Calculated properties

Formula & Case & Theory & Remark & Result \\
\hline
O vacancy near the amorphous La$_2$O$_3$/amorphous HfO$_2$ interface & interface 2, depth 1.5 Å into a-La$_2$O$_3$, CN(Hf) = 1, CN(La) = 2 & HSE06 & one site in one model & net spin magnetic moment in charge state 0 0.00 μ_B; shortest Hf-La internuclear distance across the vacancy with the defect in charge state 0 3.76 angstrom \\
AlN & defect pair of C replacing N and Zn replacing Al, charge -1, spin 1/2, about C3v symmetry, nucleus: Al with 3 N at 1.89 to 1.92 Å and 1 C at 1.91 Å, 1.91 Å from the atom with the most spin, mean of 3 alike & PBEsol on HSE06 geometries & - & ²⁷Al nuclear quadrupole coupling constant (NQCC) -7.93 MHz; N↑ − N↓ in the atom's Voronoi cell 0.011 electrons \\